DFT results

| crystal | case | functional | remark | result |
|---|---|---|---|---|
| amorphous Ga-Zn mixed oxide with a molar Ga-to-Zn ratio of 1:5 | O atom (neighbours Zn at 1.91 Å (which has 4 O), Zn at 1.98 Å (4 O), Zn at 1.98 Å (4 O), Zn at 2.04 Å (4 O)), quenched structure 4, no defects, broadening of 1 eV, energy axis shifted so the ZnO peak matches experiment | LAK with a full core hole on r²SCAN geometries | such values missed their lab check; a learned potential made the glass | leading-edge position of the O K-edge XAS at σ$_{abs}$ = 0.25 Mb 531.60 eV; O K-edge XAS intensity-weighted average energy (IWAE, 528–548 eV) 538.72 eV; O K-edge XANES peak energy (peak 1 of 3) 534.0 eV; O K-edge XAS peak position (peak 2 of 3) 539.0 eV; oxygen K-edge NEXAFS peak position (3rd peak out of 3) 544.7 eV |
| bare β-Ga$_{2}$O$_{3}$ (010) surface | surface Ga atom (bonded to 3 O, and to C of the adsorbate; 0.1 Å above the adsorbate-free surface's top heavy atom; one of 2 alike) beside reacted AlEt3 (split into C4H10Al (on Ga and O) and C2H5 (on Ga)), adsorbed at a surface density of 0.73 × 10¹⁴ per cm² | r²SCAN+rVV10 | the surface is metastable, as it has a lower form; other products may be lower | shortest Ga–O bond 1.87 Å; maximum bond distance r$_{max}$(Ga–O) 1.93 Å; bond length between surface Ga and adsorbate C 1.96 Å |